wurtzite GaN (P63mc), N on Ga's site, charge -1, spin 1/2, about Cs symmetry, nucleus: N with 1 N at 1.46 Å and 3 Ga at 1.98 to 2.14 Å, 1.46 Å from the atom with the most spin, mean of 2 alike by HSE => ¹⁴N Fermi contact hyperfine constant -1.33 MHz, ¹⁴N anisotropic hyperfine constant b (A∥ = a + 2b) 3.38 MHz, quadrupolar coupling constant C_Q for nitrogen-14 3.59 MHz, EFG asymmetry parameter η 0.27, N↑ − N↓ in the atom's Voronoi cell 0.057 electrons, p-orbital spin population in the atom's PAW sphere 0.024 electrons
beta-Si3N4, vacancy on the nitrogen sublattice, charge 0, spin 1/2, on the N site with 3 Si at a mean 1.73 Å, about Cs symmetry, nucleus: N with 3 Si at 1.73 to 1.76 Å, 4.25 Å from the atom with the most spin, mean of 2 alike by r2SCAN on HSE06 geometries (remark: in a test radical the isotropic part was over 25% off the all-electron value) => ¹⁴N Fermi contact hyperfine constant 7.98 MHz, ¹⁴N anisotropic hyperfine constant b (A∥ = a + 2b) 1.04 MHz
α-quartz SiO2, complex of an arsenic-on-silicon substitution and a nitrogen-on-oxygen substitution, charge +1, spin 1/2, about C1 symmetry, nucleus: N with 1 As at 1.76 Å and 1 Si at 1.76 Å, part of the defect and with the most spin by PBEsol on HSE06 geometries => ¹⁴N Fermi contact hyperfine constant 17.3 MHz, ¹⁴N anisotropic hyperfine constant b (A∥ = a + 2b) 35.9 MHz, quadrupolar coupling constant C_Q for nitrogen-14 -4.77 MHz, N↑ − N↓ in the atom's Voronoi cell 0.780 electrons
beta-Ga2O3 (C2/m), complex of a fluorine-on-oxygen substitution and a nitrogen-on-oxygen substitution, charge +1, spin 1/2, on the O site with 3 Ga at a mean 1.91 Å and the O site with 3 Ga at a mean 1.87 Å, about C1 symmetry, nucleus: N with 3 Ga at 1.89 to 1.93 Å, part of the defect and with the most spin by DD-PBE0 on HSE06 geometries => ¹⁴N Fermi contact hyperfine constant 34.4 MHz, ¹⁴N anisotropic hyperfine constant b (A∥ = a + 2b) 41.7 MHz, quadrupolar coupling constant C_Q for nitrogen-14 4.18 MHz, N↑ − N↓ in the atom's Voronoi cell 0.891 electrons
h-BN, carbon-on-nitrogen substitution, at the measured lattice, charge 0, spin 1/2, about D3h symmetry, nucleus: N with 3 B at 1.45 Å, 3.61 Å from the atom with the most spin, mean of 6 alike by PBEsol on HSE06 geometries => ¹⁴N Fermi contact hyperfine constant 0.36 MHz, ¹⁴N anisotropic hyperfine constant b (A∥ = a + 2b) 0.35 MHz, quadrupolar coupling constant C_Q for nitrogen-14 0.16 MHz, N↑ − N↓ in the atom's Voronoi cell 0.005 electrons
aluminum nitride AlN, complex of interstitial hydrogen and interstitial nitrogen, charge -1, spin 1/2, about Cs symmetry, nucleus: N with 4 Al at 1.82 to 2.00 Å, 2.34 Å from the atom with the most spin by HSE (remark: this charge is never the stable one) => ¹⁴N Fermi contact hyperfine constant 28.0 MHz, ¹⁴N anisotropic hyperfine constant b (A∥ = a + 2b) 5.92 MHz, quadrupolar coupling constant C_Q for nitrogen-14 0.64 MHz, EFG asymmetry parameter η 0.43, N↑ − N↓ in the atom's Voronoi cell 0.114 electrons, l = 0 projected spin population in the atom's PAW sphere 0.011 electrons
zinc oxide ZnO, complex of a fluorine-on-oxygen substitution and a nitrogen-on-oxygen substitution, charge +1, spin 1/2, about Cs symmetry, nucleus: N with 4 Zn at 1.91 to 2.04 Å, part of the defect and with the most spin by DD-PBE0 on HSE06 geometries => ¹⁴N Fermi contact hyperfine constant 18.9 MHz, ¹⁴N anisotropic hyperfine constant b (A∥ = a + 2b) 31.3 MHz, quadrupolar coupling constant C_Q for nitrogen-14 5.42 MHz, N↑ − N↓ in the atom's Voronoi cell 0.676 electrons
sinoite (Si2N2O), nitrogen antisite on the oxygen site, charge +1, spin 1, about Cs symmetry, nucleus: N with 2 Si at 1.77 Å, part of the defect and with the most spin by r2SCAN on HSE06 geometries (remark: HSE06, which gave the structure, may spread the hole too far; in a test radical the isotropic part was over 25% off the all-electron value) => ¹⁴N Fermi contact hyperfine constant 40.2 MHz, ¹⁴N anisotropic hyperfine constant b (A∥ = a + 2b) -17.8 MHz